Ti3SiC2 in No. 194, substitutional Pd on the Ti site (Pd_Ti), lowest-energy inequivalent site by r²SCAN => net Bader charge of palladium -0.21 e, Pd magnetic moment 0 μ_B, trace of the relaxation volume tensor -0.1 Å^3, shortest Pd-C interatomic distance 2.28 Å, shortest Pd-Si interatomic distance 2.53 Å